First-principles data

According to r2SCAN+rVV10 with HSE06 band edges, Fm-3m Au(111) on Pmc21 ScAlN2(110) [wurtzite (10-10)], fit 4 (remark: this method failed a lab check: a barrier's change between two metals on one substrate) has a Schottky barrier Φ_n of 2.55 eV and a Schottky barrier Φ_p of 1.66 eV.
According to r2SCAN+rVV10, P-4m2 Ga2AsP(100) [zincblende (110)] on P-4m2 InGaP2(100) [zincblende (110)] has an ideal work of separation of 1.94 J/m², a shortest film–substrate distance of 2.36 angstrom and an interface dipole potential step ΔV of -0.115 eV.
According to r2SCAN+rVV10, P-3m1 Ti2O(0001) on R-3m YOF(0001) (remark: this method failed a lab check: work of separation) has an ideal work of separation of 0.979 J/m².
According to r2SCAN+rVV10 with HSE06 band edges, R-3m SnSb2Te4(0001) on P-3m1 BaMg2Sb2(0001) has a barrier height for holes going from SnSb2Te4 to BaMg2Sb2 of -0.352 eV and a barrier height for electrons going from BaMg2Sb2 to SnSb2Te4 of -1.30 eV.
According to a dielectric-dependent hybrid+SOC, the AgNbO3–CaGe0.5Zr0.5O3 heterointerface, pseudomorphic on KSbO3(001) has a barrier height for holes going from AgNbO3 to CaGe0.5Zr0.5O3 of 1.29 eV, a calculated band gap E_g of AgNbO3 of 2.27 eV and a calculated band gap E_g of CaGe0.5Zr0.5O3 of 6.31 eV.
According to r2SCAN+rVV10, Fe (110)/Au (111), fit 3 has an ideal work of separation of 3.34 J/m², a shortest film–substrate distance of 2.50 angstrom and a work function of Fe minus that of Au of -0.507 eV.
According to r2SCAN+rVV10, RuAl (100)/CaO2 (001) (remark: this method failed a lab check: work of separation) has an ideal work of separation of 6.16 J/m².
According to r2SCAN meta-GGA, Cd deposited on a-HfO2 (remark: a learned potential made the glass; this method failed a lab check: effective work function on HfO₂) has an effective work function (EWF) of 3.87 eV.
According to r2SCAN+rVV10, LaLuO3 (100)/BAs (110) has an ideal work of separation of 1.53 J/m², a shortest film–substrate distance of 1.42 angstrom and an interface dipole potential step ΔV of -2.21 eV.
According to r2SCAN+rVV10 with HSE06 band edges, tetragonal ZrO2 (100) covered by NiF2 (100) has a barrier height for holes going from NiF2 to ZrO2 of 0.154 eV and a barrier height for electrons going from ZrO2 to NiF2 of 0.451 eV.
At the r2SCAN+rVV10 level, Y2BiO2 (103)/InGaP2 (100) [zincblende (110)] (remark: this method failed a lab check: work of separation) shows an ideal work of separation of 0.849 J/m².
According to r2SCAN+rVV10, InP (110)/AgAlO2 (10-10) has an ideal work of separation of 0.691 J/m², a shortest film–substrate distance of 2.25 angstrom and an interface dipole potential step ΔV of 0.388 eV.
At the r2SCAN+rVV10 level, a Rh (111) coating on YF3 (001) shows an equilibrium interface separation d_eq of 2.23 angstrom.
According to r2SCAN+rVV10, Fm-3m LiF(100) on Fd-3m Si(100), fit 3 has a shortest film–substrate distance of 1.73 angstrom and an interface dipole potential step ΔV of -1.71 eV.
According to r2SCAN+rVV10 with HSE06 band edges, Ge3N4 (10-10) covered by AlInN2 (100) [wurtzite (11-20)] has a barrier height for holes going from AlInN2 to Ge3N4 of 0.414 eV and a barrier height for electrons going from Ge3N4 to AlInN2 of -0.894 eV.
According to r2SCAN with HSE06 band edges, Fe on InGaP2(110) (remark: this method failed a lab check: a barrier's change between two contacts on one III–V crystal; this method failed a lab check: a barrier's change between two nitrides or other such compounds on Si or Ge) has a Schottky barrier Φ_n of 0.921 eV and a Schottky barrier Φ_p of 0.813 eV.
According to r2SCAN+rVV10, monolayer YOBr stacked on monolayer GeSe has an interface binding energy of 13.7 meV/Å^2, an interface spacing of 3.46 angstrom and a potential step due to the interface dipole of -0.138 eV.
According to HSE06+SOC, the ZnTe–CdS heterointerface, pseudomorphic on InP(001) has a barrier height for electrons going from ZnTe to CdS of -1.46 eV, a barrier height for holes going from ZnTe to CdS of 1.54 eV, a calculated band gap E_g of ZnTe of 2.02 eV and a calculated band gap E_g of CdS of 2.09 eV.
According to r2SCAN+rVV10 with HSE06 band edges, Fm-3m NiO(100) on I4/mcm RbN3(112) has a barrier height for holes going from NiO to RbN3 of 0.950 eV and a barrier height for electrons going from RbN3 to NiO of 0.0186 eV.
At the r2SCAN+rVV10 level, Si (111)/Sc2Si2O7 (110) shows an ideal work of separation of 1.25 J/m², a shortest film–substrate distance of 1.77 angstrom and an interface dipole potential step ΔV of 1.28 eV.
At the r2SCAN+rVV10 with HSE06 band edges level, hexagonal CdSe (0001)A covered by CaCd2P2 (0001), fit 2 shows a barrier height for holes going from CaCd2P2 to CdSe of 0.736 eV and a barrier height for electrons going from CdSe to CaCd2P2 of 0.897 eV.
At the r2SCAN+rVV10 with HSE06 band edges level, AgInS2 (110) covered by CaO (100) shows a barrier height for holes going from CaO to AgInS2 of -1.15 eV and a barrier height for electrons going from AgInS2 to CaO of 2.71 eV.
At the r2SCAN+rVV10 with HSE06 band edges level, R3m InSe(0001) on F-43m BeS(111)B shows a barrier height for holes going from InSe to BeS of 0.109 eV and a barrier height for electrons going from BeS to InSe of -2.85 eV.
At the r2SCAN+rVV10 with HSE06 band edges level, In(101) on Zr-ended SrZrO3(010) (orthorhombic perovskite structure) shows a Schottky barrier Φ_n of 1.52 eV.